DFT results

* LaPt₅ (space group No. 191), +5.4% shear strain between [1-100] and [11-20]: PBE (remark: doubtful) average DOS within approximately ±0.2 eV of the Fermi level 0.743 states/eV per atom
* Ti₂CrN₃ (space group No. 164): r2SCAN average DOS within approximately ±0.2 eV of the Fermi level 0.406 states/eV per atom, spin polarisation in the vicinity of the Fermi level 3.75 %, maximum local spin moment 2.599 μ_B
* FePdB₂ (space group No. 26), on the lattice of FeCoB2: r2SCAN (remark: doubtful) average DOS within approximately ±0.2 eV of the Fermi level 0.124 states/eV per atom
* In₂Ga₃NAs₄ (space group No. 160): PBEsol average DOS within approximately ±0.2 eV of the Fermi level 0.092 states/eV per atom